Calculated properties

When the ML PtSe2/ML Ga2S3 vdW heterostructure (Ga2S3 in the polar α-In2Se3 phase) (1×1 on 1×1 cells, the polar layer strained to fit, the polar layer's dipole towards PtSe2, which lies on its fourfold side) is calculated with optB86b-vdW (remark: not checked against measurements), the top of the PtSe2 valence band referred to the vacuum level under the polar layer is -6.950 eV, the CB offset of PtSe2 measured from the polar layer's CB edge is -0.143 eV and the PtSe2 conduction band edge position versus the vacuum level outside the polar layer's bottom surface is -5.633 eV.